Computed values

SrBi2O4 (C2/m)
functional: PBEsol
softest optical mode frequency at q = 0 (negative if unstable): 61.82 1/cm
one-third of the trace of the high-frequency dielectric tensor: 4.855
direction-averaged n(0): 2.203